According to DFT-HSE06, monoclinic Mn₅O₈ [C2/m, #12] has a free path beyond which half of the heat is carried at 300 K by the Boltzmann equation in HSE06 of 49.1 nm, a share of the heat-carrying phonons' scattering that is by four-phonon collisions at 300 K by the Boltzmann equation in HSE06 of 5.5 % and a share of the lattice thermal conductivity in HSE06 at 300 K that is left in grains of 50 nm of 49.2 %.
At the DFT-HSE06 level, SrCuF4 [I4/mcm] shows a free path beyond which half of the heat is carried at 300 K by the Boltzmann equation in HSE06 of 27.6 nm and a share of the heat-carrying phonons' scattering that is by four-phonon collisions at 300 K by the Boltzmann equation in HSE06 of 13.0 %.
According to DFT-HSE06, alpha-FeSO4 [Cmcm] has a free path beyond which half of the heat is carried at 300 K by the Boltzmann equation in HSE06 of 10.0 nm and a share of the heat-carrying phonons' scattering that is by four-phonon collisions at 300 K by the Boltzmann equation in HSE06 of 12.8 %.